Calculated properties

## Si(001)-(2×1):H surface (termination intact outside the sites involved), band of the Si-H stretch of SiH bonded to Ge and two Si (one mode per cell) at the reacting site after the step SiH4(g) → SiH3* + H* (at the two atoms of one dimer (bare Si and bare Ge)), cell covering 2.4 square nanometres
PBEsol results
remark: the product may have lower forms
harm. freq.: 2094 cm⁻¹

## low quartz (SiO2), N-F pair (N_O–F_i), charge -1, C1 symmetry, local vibrational mode: the only one, an asymmetric Si-N-Si stretch, in a phonon gap
RPBE at r²SCAN's lattice results
remark: its lab check passed, but had no case like this
harm. freq.: 991 cm⁻¹

## Hf1 O2 (Pca21), H interstitial, charge +1, C1 symmetry, local vibrational mode: the highest of 3, mainly a stretch of O-H
RPBE at r²SCAN's lattice results
harm. freq.: 3474 cm⁻¹

## beta-Si3N4 (P63/m), C-O pair (C_N–O_i), charge +1, Cs symmetry, local vibrational mode: the highest of 2, mainly a stretch of O-C
PBEsol at r²SCAN's lattice results
harm. freq.: 1662 cm⁻¹